Calculated properties

Mo (space group Im-3m), free-standing 1.78 nm thick (110) film, 8 atomic layers; r²SCAN; DOS at EF: 0.672 states/(eV atom)
iridium (space group Fm3̄m), unsupported nanowire of diameter 0.44 nm with its axis along [111], made, 7 atoms in one repeat length; RPBE on rescaled r2SCAN geometries; smeared DOS at EF (Fermi level inside the gap): 0.466 states/(eV atom)
copper (space group Fm3̄m), unsupported 0.51-nm-thick nanosheet with (110) faces, made, 4-atomic-layer-thick film; RPBE on rescaled r2SCAN geometries; DOS at EF: 0.366 states/(eV atom)